{"formula": "Ge2ZrTiO6", "sg": "R3m", "xc": "PBEsol", "remark": "doubtful", "conduction-band effective mass [m_e]": 1.43}
{"formula": "MgMoO4", "sg": "I41/amd", "xc": "PBEsol", "conduction-band effective mass [m_e]": 1.53}
{"formula": "MgCdZn2S4", "sg": "P3m1", "case": "-3% uniaxial strain along [0001], other dimensions held", "xc": "PBEsol", "conduction-band effective mass [m_e]": 0.17}
{"formula": "Al3Sb2Bi", "sg": "I-4m2", "xc": "optB88-vdW", "conduction-band effective mass [m_e]": 0.04}